Calculated properties

alpha-OSn in P4/nmm, Mo substitutional on Sn, atoms exchanged with reservoirs of the pure elements
functional: rev-vdW-DF2 with HSE06 band edges
remark: an unsure finite-size correction; not checked against measurements
defect formation energy with E_F halfway between the VBM and CBM: 2.45 eV
defect charge state q (E_F at midgap): 1 e

single S-for-Ir substitution in the uppermost atomic plane of Ir(111), relaxed S position: off-site
functional: rev-vdW-DF2
remark: this method missed its lab check on pure metals
substitution energy of S for Ir (S referenced to gas-phase H2S minus H2, Ir to solid Ir): -0.31 eV
impurity segregation energy, E(this site) − E(same site type 4.4 Å deep): -2.62 eV

adsorbed H atom on the Si-terminated Mo3Si(110) surface precovered with 7.4 Br atoms/nm², surface cell area 1.35 nm²
functional: r²SCAN+rVV10//rev-vdW-DF2
remark: the same calculation in rev-vdW-DF2 missed its lab check on clean surfaces
formation energy with H2(g) as the reference state: -0.20 eV
E_ads − E_ads(clean surface), positive if weaker: -0.05 eV

hydrogenated amorphous SiC with 42 atomic percent hydrogen (simulated as Si40C44H60), reaction Si-H + H2 → Si-H + H2 of one molecule with one Si-H bond, local environment of one 1.5 Å bond selected for low product-state energy: target Si linked to 1 H and 3 C, outgoing H to 1 Si
functional: transition-state theory on r²SCAN+rVV10
remark: not checked against measurements; the glass is a bond-switching model; other bonds change too; may be several orders of magnitude too high; no tunnelling or back reaction
log10 of the reaction rate constant k in s⁻¹ at 25 °C, starting from the molecular precursor state beside the bond: -35.1
log₁₀ k_eff (effective rate per bond in s⁻¹, equilibrium with 1 bar gas, 25 °C): -38.5

SiCl(CH3)2* → Si(CH3)2* + Cl* on Cu(111)
functional: harmonic transition-state theory on rev-vdW-DF2
remark: this method missed its lab check on barriers
log10 of the rate constant of the forward reaction in s⁻¹ at 200 °C: 10.6
log10 of the rate constant of the forward reaction in s⁻¹ at 300 °C: 11.1
log10 of the rate constant of the forward reaction in s⁻¹ at 400 °C: 11.4
log10(k_rev/s⁻¹) at 300 °C, per site at unit coverages: 11.8

oxidative addition RhCl(PF3)2(g) + CH3CH2I(g) → Rh(C2H5)ClI(PF3)2(g)
functional: PW6B95-D3(BJ)//ωB97X-D3(BJ)
remark: the same calculation in ωB97M-V missed its lab check on activation energies; backside and radical paths weren't searched
enthalpy of activation at 298 K (singlet pathway, from separated reactants): -9.3 kJ mol⁻¹

GaInO4Zn in P2/m, Pt substitutional on Ga, cation-ordered structure, total magnetic moment 0 μB for q = +1 and 1 μB for q = 0
functional: DD-r²SCAN
generalised configuration coordinate offset ΔQ between the +1 and 0 charge states: 2.28 amu^½ Å
maximum ionic displacement between the +1 and 0 charge states: 0.23 Å

noncrystalline SiO2 surface with 4.1 OH per 100 Å², etch step (*O)SiF3 + CH2F2(g) → *OCH2F + SiF4(g) (CH2F2 breaking the last Si-O back bond; once the site has reacted with 2 HF), initial d(Si-F) = 1.56, 1.57, 1.57 Å and d(Si-O) = 1.60 Å at the reacting Si, 1.60 Å bond broken, cell area 1.45 nm²
functional: r²SCAN+rVV10
remark: one patch of a glass that a learned potential made; one site of one small amorphous model; the surface is metastable, as it has a lower form
vacuum-referenced energy of the slab's highest occupied state after reaction and desorption of any volatile product: -7.79 eV
lowest unoccupied eigenvalue of the reacted slab, referenced to the vacuum level, with no gas-phase products present: -1.57 eV
Δμ_⊥ per cell (outward positive, post-step minus pre-step surface, any gas product gone): 0.15 e Å